DFT results

diamond cubic silicon, C_Si–Au_Si, charge -1, spin 1, about C3v symmetry, nucleus: Si with 4 Si at 2.35 to 2.38 Å, 5.51 Å from the atom with the most spin, mean of 3 alike / PBEsol on HSE06 geometries (remark: the isotropic part lacks core polarization) / isotropic ²⁹Si hyperfine coupling a: -7.34 MHz / axial ²⁹Si hyperfine coupling b (A∥ = a + 2b): -0.45 MHz